DFT results

r²SCAN+rVV10 run on KSc4Zr4Nb2C9F2 (space group R-3m, rhombohedral) finished: bulk modulus = 169 GPa
the study of doping limits (r²SCAN, against HSE06's band edges) run on ordered Ga0.125Al0.875N (space group Cm, monoclinic) finished: n-type doping limit below the conduction-band bottom = 0.12 eV, p-type doping limit above the valence-band top = 0.27 eV